Computed values

Within r2SCAN meta-GGA, an O atom (bonded to 3 In and 1 Ga; 3.28 Å from the defect) at an O vacancy (charge 0; the missing O was bonded to 3 In; nearest metals In at 1.7 Å, In at 2.0 Å, In at 2.2 Å, In at 3.2 Å and In at 3.3 Å) in a-InGaO (In:Ga = 2:1) (remark: such values missed their lab check; a learned potential made the glass) is found to have a quadrupole coupling C_Q of ¹⁷O of 3.43 MHz and a field-gradient asymmetry η of 0.40. An O atom (neighbours Ga at 1.84 Å (which has 4 O), Ga at 1.88 Å (5 O), Zn at 1.94 Å (5 O); 2.48 Å from the defect) at interstitial H (charge -1; as H on metal; nearest metals Ga at 1.7 Å, Ga at 1.8 Å, Ga at 2.7 Å, Ga at 2.9 Å and Zn at 3.2 Å) in amorphous 1:4:1 indium-gallium-zinc oxide was studied in r2SCAN meta-GGA (remark: such values missed their lab check; a learned potential made the glass; usually not the lowest form at this charge), where its quadrupole coupling C_Q of ¹⁷O equals 5.40 MHz and its field-gradient asymmetry η equals 0.64. An O atom (neighbours Ga at 1.83 Å (which has 4 O), Zn at 1.90 Å (4 O), In at 2.18 Å (3 O); 2.27 Å from the defect) at an O vacancy holding one H (charge -1; as H on metal; the missing O was bonded to 1 In and 2 Ga; nearest metals Ga at 1.9 Å, Ga at 2.0 Å, In at 2.3 Å, In at 3.0 Å and Zn at 3.5 Å) in amorphous In-Ga-Zn oxide (In:Ga:Zn = 2:1:1) was studied in HSE06 on r2SCAN geometries (remark: such values missed their lab check; a learned potential made the glass; it may ionize in a larger cell; metals trap two of the electrons, and in HSE06 such forms are almost never as stable as charge +1; the sign means little, as η is near 1), where its quadrupole coupling C_Q of ¹⁷O equals 3.66 MHz and its field-gradient asymmetry η equals 0.87. Within LAK on r2SCAN geometries, an O atom (bonded to 1 In and 3 Zn; 3.44 Å from the defect) at interstitial H (charge -1; as a hydroxyl; nearest metals Zn at 2.3 Å, Zn at 2.5 Å, Zn at 2.7 Å, In at 2.7 Å and In at 2.7 Å) in a-InZnO (In:Zn = 1:3) (remark: such values missed their lab check; a learned potential made the glass; it may ionize in a larger cell; metals trap two of the electrons, and in HSE06 such forms are almost never as stable as charge +1) is found to have a quadrupole coupling C_Q of ¹⁷O of -1.33 MHz. Within HSE06 on r2SCAN geometries, an O atom (bonded to 2 Ga and 1 Zn; 3.59 Å from the defect) at an O vacancy (charge 0; the missing O was bonded to 1 In, 1 Ga and 1 Zn; nearest metals Ga at 1.7 Å, In at 1.8 Å, Zn at 1.9 Å, Ga at 3.7 Å and In at 4.0 Å) in amorphous In-Ga-Zn oxide (In:Ga:Zn = 1:2:1) (remark: such values missed their lab check; a learned potential made the glass) is found to have a quadrupole coupling C_Q of ¹⁷O of 5.13 MHz. An O atom (bonded to 3 In and 1 Zn; 3.44 Å from the defect) at interstitial H (charge -1; as H on metal; nearest metals In at 1.9 Å, In at 2.0 Å, In at 2.2 Å, In at 3.0 Å and Zn at 3.3 Å) in a-InZnO (In:Zn = 2:1) was studied in LAK on r2SCAN geometries (remark: such values missed their lab check; a learned potential made the glass; usually not the lowest form at this charge; includes a lasting rearrangement of the glass), where its quadrupole coupling C_Q of ¹⁷O equals 2.66 MHz. An O atom (of a hydroxyl; neighbours Ga at 1.89 Å (which has 4 O), Ga at 1.90 Å (4 O); H at 0.991 Å; 0.99 Å from the defect) at interstitial H (charge +1; as a hydroxyl; nearest metals Ga at 2.4 Å, Ga at 2.5 Å, Ga at 2.7 Å, Ga at 3.1 Å and Ga at 3.4 Å) in amorphous Ga-Zn oxide (Ga:Zn = 5:1) was studied in LAK on r2SCAN geometries (remark: such values missed their lab check; a learned potential made the glass; includes a lasting rearrangement of the glass), where its quadrupole coupling C_Q of ¹⁷O equals 6.91 MHz and its field-gradient asymmetry η equals 0.56. An O atom (bonded to 1 In, 1 Ga and 2 Zn; 3.06 Å from the defect) at an O vacancy with one H 2.7 Å away (charge -1; as H on metal; the missing O was bonded to 1 In and 2 Zn; the metals nearest to the vacant site are Zn at 1.2 Å, Zn at 1.8 Å, In at 2.3 Å, Ga at 2.9 Å and Ga at 2.9 Å) in am-InGaZnO₄ was studied in r2SCAN meta-GGA (remark: such values missed their lab check; a learned potential made the glass; metals trap two of the electrons, and in HSE06 such forms are almost never as stable as charge +1), where its quadrupole coupling C_Q of ¹⁷O equals 1.52 MHz and its field-gradient asymmetry η equals 0.81. Within LAK on r2SCAN geometries, an O atom (bonded to 3 Ga at 1.86 to 1.90 Å) (the higher in coupling of 2 such) in a-GaZnO (Ga:Zn = 2:1) (quenched structure 6, no defects) (remark: such values missed their lab check; a learned potential made the glass) is found to have a quadrupole coupling C_Q of ¹⁷O of 5.85 MHz. Within LAK on r2SCAN geometries, an O atom (bonded to 4 In at 2.02 to 2.33 Å) in am-In₂O₃ (quenched structure 5, no defects) (remark: such values missed their lab check; a learned potential made the glass; the sign means little, as η is near 1) is found to have a quadrupole coupling C_Q of ¹⁷O of 1.77 MHz. Within r2SCAN meta-GGA, an O atom (bonded to 3 Ga; 1.73 Å from the defect) at interstitial H (charge +1; as a hydroxyl; nearest metals Ga at 2.3 Å, In at 2.4 Å, Ga at 2.5 Å, In at 2.7 Å and Ga at 2.8 Å) in a-InGaO (In:Ga = 1:5) (remark: such values missed their lab check; a learned potential made the glass) is found to have a quadrupole coupling C_Q of ¹⁷O of 5.55 MHz and a field-gradient asymmetry η of 0.20. Within LAK on r2SCAN geometries, an O atom (bonded to 3 Ga at 1.83 to 1.93 Å) in amorphous Ga2O3 (defect-free, quenched sample 6) (remark: such values missed their lab check; a learned potential made the glass) is found to have a quadrupole coupling C_Q of ¹⁷O of 5.26 MHz.